crystal & symmetry & system & method & remark & result & measured \\
\hline
Gd$_3$YO$_6$ & #148 & N$_{\mathrm{O}}$ (site 2 of 2), 4.17% N & HSE & doubtful & theoretical largest gap near E$_F$ 2.418 eV & - \\
ordered In$_{0.5}$Al$_{0.5}$N & #160 & neutral In$_{\mathrm{Al}}$ (site 1 of 2), 32-atom cell & HSE & - & theoretical largest gap near E$_F$ 1.570 eV; theoretical ε(lowest unoccupied) − ε(highest occupied) 1.570 eV & In0.5Al0.5N (alloy, wurtzite, P63mc): optical gap 2.56 eV (film, sputtered on sapphire, degenerate n-type 10^20-10^21 cm-3, Burstein-Moss shifted) \\
double perovskite Ba₂CoReO₆ & - & - & r²SCAN0 & not the ground state & theoretical largest gap near E$_F$ 0.822 eV; theoretical ε(lowest unoccupied) − ε(highest occupied) 0.822 eV; maximum atom-resolved spin moment 2.365 μ_B & - \\
SnSi$_5$C$_6$ & #115 & neutral V$_{\mathrm{C}}$ (site 2 of 3), 48-atom cell & HSE & doubtful & theoretical largest gap near E$_F$ 1.324 eV; total spin moment m$_s$ of the cell 0.000 μ_B & - \\